Computed values

Q: What does r2SCAN+rVV10 give for the (10-11) surface plane of rhombohedral ZnIn₄P₄S [R3m]?
A: The specific surface energy is 1.01 J/m^2.

Q: What does DFT (r2SCAN) give for the (10-14) surface plane of rhombohedral Li₄TaNb₃O₁₂ [R3]?
A: The specific surface energy is 0.93 J/m^2.

Task: estimate the DFT (r2SCAN) result for the (311) surface plane of spinel Lu₂CdSe₄.
Answer: specific surface energy 0.66 J/m^2

Task: estimate the r2SCAN+U result for the (001) surface plane of inverse spinel NiFe₂O₄ [Imma] (remark: may be polar).
Answer: specific surface energy 1.55 J/m^2

Task: estimate the DFT (r2SCAN) result for the (123) surface plane of tetragonal Ag₂ZnGeTe₄ [I-4] (remark: may be polar).
Answer: specific surface energy 0.37 J/m^2

Q: What does r2SCAN+rVV10 give for the (110) surface of MgCdGe2As4 [I-4]?
A: The specific surface energy is 0.75 J/m^2.

Task: estimate the DFT (r2SCAN) result for the (221) surface plane of cubic Li₂CuSn [F-43m].
Answer: specific surface energy 0.81 J/m^2

Task: estimate the DFT (r2SCAN) result for the (01-11) surface plane of trigonal FeCo₆Ga₅ [P-3m1].
Answer: specific surface energy 2.03 J/m^2

Task: estimate the DFT (r2SCAN) result for the (101) surface plane of monoclinic Ca₂Pd₂Sb [C2/c].
Answer: specific surface energy 0.80 J/m^2

Q: What does DFT (r2SCAN) give for the (001) surface plane of monoclinic Zr₂CoGe₂ [C2/m]?
A: The specific surface energy is 1.78 J/m^2.

Task: estimate the DFT (r2SCAN) result for the (131) surface plane of monoclinic K₂Hf₃Se₆ [C2/m].
Answer: specific surface energy 0.32 J/m^2

Task: estimate the DFT (r2SCAN) result for the (311) surface of ScMg2Pt [Fm-3m].
Answer: specific surface energy 0.73 J/m^2

Q: What does r2SCAN+rVV10 give for the (01-1) surface plane of triclinic Ba₄Ge₂Te₅Se₃ [P1]?
A: The specific surface energy is 0.31 J/m^2.

Q: What does DFT (r2SCAN) give for the (112) surface of spinel Cu2GeO4 [I41/amd]?
A: The specific surface energy is 1.22 J/m^2.

Q: What does DFT (r2SCAN) give for the (110) surface of RuB4 [Pmmn]?
A: The specific surface energy is 1.90 J/m^2.

Q: What does DFT (r2SCAN) give for the (11-3) surface of La5Au2 [C2/c] (remark: perhaps lowered by a distortion)?
A: The specific surface energy is 0.85 J/m^2.

Task: estimate the DFT (r2SCAN) result for the (103) surface plane of tetragonal Ca₂VPt₇P₃ [I-4m2].
Answer: specific surface energy 1.44 J/m^2

Q: What does DFT (r2SCAN) give for the (10-14) surface plane of rhombohedral Sc₂SnP [R-3m]?
A: The specific surface energy is 0.84 J/m^2.

Q: What does r2SCAN+rVV10 give for the (110) surface plane of tetragonal Pd₄Se [P-42₁c]?
A: The specific surface energy is 1.49 J/m^2.

Task: estimate the DFT (r2SCAN) result for the (010) surface of Pd4Cu3 [C2/m].
Answer: specific surface energy 1.62 J/m^2

Q: What does DFT (r2SCAN) give for the (105) surface plane of tetragonal Cu₃Ag₄ [I4/mmm]?
A: The specific surface energy is 1.19 J/m^2.

Task: estimate the r2SCAN+rVV10 result for the (011) surface of Ag2SiTeS2 [Imm2] (remark: perhaps lowered by a distortion).
Answer: specific surface energy 0.42 J/m^2

Task: estimate the DFT (r2SCAN) result for the (20-25) surface of NiRh3Cd2 [R-3m] (no spin).
Answer: specific surface energy 1.64 J/m^2

Q: What does DFT (r2SCAN) give for the (310) surface plane of tetragonal Fe₃B [I-4]?
A: The specific surface energy is 2.61 J/m^2.

Q: What does r2SCAN+rVV10 give for the (111) surface plane of cubic CeRh₃B [Pm-3m]?
A: The specific surface energy is 2.20 J/m^2.

Task: estimate the DFT (r2SCAN) result for the (100) surface plane of monoclinic Zr₂NiGe [P2₁/m] (spin polarization neglected).
Answer: specific surface energy 1.49 J/m^2

Q: What does DFT (r2SCAN) give for the (311) surface plane of cubic Mn₂Pt₆B [Fm-3m]?
A: The specific surface energy is 1.90 J/m^2.

Task: estimate the DFT (r2SCAN) result for the (001) surface plane of monoclinic SrPt₄P₆ [C2/c] (remark: may be polar).
Answer: specific surface energy 1.42 J/m^2

Task: estimate the r2SCAN+rVV10 result for the (011) surface plane of monoclinic SrEr₂Se₄ [P2/m].
Answer: specific surface energy 0.71 J/m^2

Task: estimate the r2SCAN+rVV10 result for the (101) surface plane of monoclinic Ti₃Sn₅S₁₂ [Pm].
Answer: specific surface energy 0.32 J/m^2

Task: estimate the DFT (r2SCAN) result for the (211) surface plane of CsCl-type LiAg [Pm-3m].
Answer: specific surface energy 0.78 J/m^2

Q: What does DFT (r2SCAN) give for the (231) surface plane of tetragonal TaPt₄ [I4/m]?
A: The specific surface energy is 2.04 J/m^2.